Simulation summary

Formula, Space group, Case, Functional, Remark, Result
Al3Se2S, Immm, -, r²SCAN, -, volume 19.2 Å³/atom
K2TiBr4I2, C2/m, at 3 GPa, DD-r2SCANH, -, calculated bandgap 2.53 eV
ordered In0.5Ga0.5P0.25Sb0.75, P-4m2, on the lattice of In2Al2PSb3, GGA-PBEsol, -, bulk elastic modulus 49 GPa
Nb3CrC2N2, P3m1, spins alternating (0001) planes, GGA-PBEsol, -, magnetization M 0.00 μB/atom
Zr3GeO8, I-42m, -, HSE, -, calculated bandgap 5.77 eV
W2Ru5Al, Amm2, -, r2SCAN+rVV10, -, mean density of states in a window of roughly ±0.2 eV centred on EF 0.744 states/eV per atom
Ni2PtCu4Al3, P3m1, at 4 GPa, SG4, -, mean density of states in a window of roughly ±0.2 eV centred on EF 0.399 states/eV per atom
Mo4WAl, C2/m, +1% biaxial strain in the (001) plane, r²SCAN, -, mean density of states in a window of roughly ±0.2 eV centred on EF 0.531 states/eV per atom; ΔE vs. the undeformed cell 4.249 meV atom⁻¹; average in-plane stress (σxx + σyy)/2 (tensile > 0) 4.269 GPa
Hf3Ta3GeSi2, P-62m, -, HSE, without LO-TO splitting, ω_max(Γ) 350 1/cm
NiFe2Se4, C2/m, -0.75% biaxial strain in the (001) plane, r²SCAN, -, magnetization M 0.70 μB/atom
Mg6RhPt5, Cmmm, -1.5% uniaxial strain along [010], GGA-PBEsol, -, volume 15.2 Å³/atom
Ge2Te, Cmcm, -, HSE, -, calculated bandgap 0.00 eV